DFT results

## dissociation of adsorbed SiI3N(C(CH3)(NCH(CH3)2))(CH(CH3)2) into adsorbed iPr-amd and adsorbed SiI3 on Co/Si-terminated CoSi2(110), iPr-amd: N,N'-diisopropylacetamidinate
harmonic transition-state theory on rev-vdW-DF2 results
remark: this method missed its lab check on barriers
log10 kb (s⁻¹ per site, unit coverages) at 300 °C: -15.7
reactive sticking coefficient at 300 °C (log10): -9.5

## Ca- and Nb-codoped o-HfO2 (Pca2₁), Ca at 6.25% and Nb at 12.5% of the cation sublattice, σ = 0, Hf26Nb4Ca2O64 SQS (one configuration), monodomain, direction 1 = longest axis, direction 3 = +P defined from the fluorite structure
DFT (PBEsol) results
remark: not checked against measurements; linear only in small strains
piezoelectric modulus d33: -1.4 pm/V
piezoelectric modulus d31: -3.7 pm/V
piezoelectric modulus d32: -2.1 pm/V
piezoelectric modulus d15: -1.8 pm/V
piezoelectric modulus d24: 13.6 pm/V
d33,f piezo coefficient of a clamped thin film (c-axis direction): -3.22 pm/V

## rutile (TiO2), Ti monovacancy paired with substitutional F on the O site, charge -3, atom: Ti with 5 O at 1.78 to 2.10 Å and 1 F at 1.95 Å, 1.9 Å from the defect
PBEsol ΔSCF on r²SCAN geometries results
remark: such values missed their lab check, which had only other elements
change in titanium 2p binding energy from its perfect-crystal value: -0.09 eV

## polar Pca2_1 HfO2(001) slab between the (110) faces of two rhodium electrodes shorted together, 8 cation planes thick, fcc Rh strained to fit the film, abrupt single-domain model, polarization counted from cubic fluorite, polarized from bottom to top, with one O moved from the film's outermost layer into the electrode at the top interface, one per 79 Å², neutral cell
PBEsol on r²SCAN+rVV10 geometries results
remark: the same calculation in r2SCAN+rVV10 missed its lab check; includes a slide or shear of the stack
energy change on moving that oxygen atom into the electrode: 3.78 eV

## H interstitial in amorphous Sn-Zn-O (Sn:Zn = 1:1)
DD-PBE0 results
remark: a learned potential made the glass; not checked against measurements
standard deviation across defect sites of the +1/-1 thermodynamic transition level (non-hydride configurations excluded at charge -1): 0.18 eV

## amorphous HfO2 with 6.7 OH per nm², then modified (OH replaced by F: 3.3 per nm²), recoil ejection of HfF2 from the surface, kick along the outward normal to the group HfF2 as a whole with ligands that it shared with its neighbours, which has 4 Hf-O and 1 F-Hf bonds to the surface and whose Hf lies 1.91 Å below the highest atom, 1.19 nm² cell at 0 K
DFT (r2SCAN) results
remark: a learned potential made the glass
mean partial charge from Bader analysis on the oxygen attached to it before momentum transfer: -1.29 e

## rutile GeO2, substitutional Si on the O site, using elemental reference phases for the atomic chemical potentials
hybrid DFT (HSE06) results
remark: not checked against measurements
ΔHf (EF = E_VBM + Eg/2): 3.54 eV
defect charge state q (EF at midgap): 4 e
defect formation energy at the valence band maximum (q = +4): -4.01 eV
defect formation energy at the valence band maximum (q = +2): 1.21 eV
defect formation energy at the valence band maximum (q = 0): 7.87 eV

## perfect crystal of hcp Ru, minimal cell that admits no slip, under tension along the (20-21) plane normal at 0 K, no transverse strain or shear, positive stress means tension
RPBE results
σnn(ε = 0%): 0.0 GPa
σnn(ε = 3%): 14.3 GPa
σnn(ε = 6%): 25.1 GPa
σnn(ε = 9%): 32.9 GPa
σnn(ε = 12%): 38.3 GPa
σnn(ε = 15%): 41.6 GPa

## wurtzite AlN [P63mc], N monovacancy paired with substitutional Hf on the Al site, charge -1, spin 1/2, about C1 symmetry, nucleus: Al with 3 N at 1.93 to 1.95 Å, 2.83 Å from the atom with the most spin
hybrid DFT (HSE06) results
remark: the isotropic part lacks core polarization
aluminum-27 A-tensor principal value closest to zero: 225 MHz
aluminum-27 A-tensor principal value ranked second by magnitude: 229 MHz
principal ²⁷Al hyperfine coupling of largest magnitude: 276 MHz

## surface reaction TiBr2_ads → TiBr_ads + Br_ads on C54-type TiSi2(131) terminated by both Si and Ti atoms (axis convention a < b < c)
harmonic transition-state theory on r²SCAN+rVV10//rev-vdW-DF2 results
remark: the same calculation in rev-vdW-DF2 missed its lab check on barriers; the saddle has no imaginary mode on a rigid slab
log10 kf(200 °C) in s⁻¹: 1.6
log10 kf(300 °C) in s⁻¹: 3.5
log10 kf(400 °C) in s⁻¹: 4.9
log10 kb (s⁻¹ per site, unit coverages) at 300 °C: 10.4

## polar orthorhombic (Pca21) HfO2 with La on 3.12% of the cation sites, Y on 3.12% of the cation sites and compensating vacancies on 1.56% of the O sites, stress-free, one quasi-random Hf30LaYO63 cell, uniform polarization reversal with the polar and spacer layers swapping roles
DFT (r2SCAN) results
remark: not checked against measurements; another path to the same state is lower
barrier height for polarization switching: 66.1 meV per formula unit

## Rh_6 cluster on α-cristobalite SiO2(101) (2.4 OSiMe3/nm², 2.4 OH/nm²), energetically best arrangement flat on the substrate
r²SCAN+rVV10 results
remark: may include a change of the surface itself; an atom lies within the surface; the flat form isn't level
d_min(H_surf): 1.66 Å
cluster charge by Bader (QTAIM) partitioning: 0.28 e
total Hirshfeld spin moment of the cluster: 0.1 Bohr magnetons
E_adh (vs. isolated cluster at its as-adsorbed geometry, positive if bound): 3.10 eV